Simulation summary

[r2SCAN] RhPSe in No. 29: band-gap shift per unit pressure = 21.5 meV/GPa, calculated dE_g/d ln V = -3.32 eV, hydrostatic bulk modulus = 154 GPa
[r2SCAN] Cs4Au3As in No. 25: intensity reflection coefficient at 450 nm = 35 %, intensity reflection coefficient at 550 nm = 28 %, intensity reflection coefficient at 633 nm = 31 %, intensity reflection coefficient at 650 nm = 31 %
[r2SCAN] Mg3Ir3Zn2B in No. 189: calculated band gap = 0.00 eV
[r2SCAN] Ca3Mg2Ag6 in No. 229: interband contribution to ε_2 at 0.5 eV = 107, interband contribution to ε_2 at 0.75 eV = 45, interband contribution to ε_2 at 1 eV = 24, interband contribution to ε_2 at 1.25 eV = 15, interband contribution to ε_2 at 1.5 eV = 9.5, interband contribution to ε_2 at 2 eV = 6.0
[r2SCAN] MgGa2TeS6 in No. 15: effective mass of electrons = 0.86 m0
[r2SCAN] MgZr2Au6 in No. 12: C_abs/V of a small sphere in water (400–700 nm) = 14 μm²/μm³, C_abs/V of a small sphere in water (700–1350 nm) = 6.0 μm²/μm³
[HSE06] C22H26CdN8O6 in No. 2: calculated band gap = 4.45 eV
[r2SCAN+rVV10] (H3O)SbF6 in No. 199: calculated SOC-corrected minimum direct gap = 6.09 eV